formula & case & method & remark & excess stress per surface in the direction of the 7.16 Å cell edge (positive values tensile) [N/m] & excess in-plane normal force per unit width per face perpendicular to the 7.16 Å cell edge (positive in tension) [N/m] & magnitude of the excess stress σxy per face (x along the 7.16 Å cell edge) [N/m] \\
\hline
a free-standing (101) film of 2 cation layers cut from tetragonal (P42/nmc) Hf0.5Zr0.5O2 & indexed on a 3.6 × 3.6 × 5.2 Å cell, Hf and Zr in alternate planes, with 4 × (O replaced by 2 F) on each face per 45 Å² cell & r²SCAN+rVV10 & not checked against measurements; the film left that phase as it relaxed, and what it became depends on the search & 0.53 & -0.64 & 0.78 \\